Q: What does rev-vdW-DF2 give for MoH2(EtCp)2 adsorbed on Mo(110) precovered with 9.1 CO per nm² (in-plane cell area 1.75 nm²) (remark: an adsorbate's ring lies on the surface, and has nearly left its metal; an adsorbed state may be short-lived)?
A: The shortest bond from adsorbate Mo to surface Mo is 2.73 Å, the shortest bond from adsorbate C to surface Mo is 2.20 Å, the shortest bond from adsorbate H to surface Mo is 1.93 Å, the longest C-C bond length within the adsorbate is 1.53 Å, the longest Mo-C bond length within the adsorbate is 2.55 Å and the longest Mo-H bond length within the adsorbate is 2.07 Å.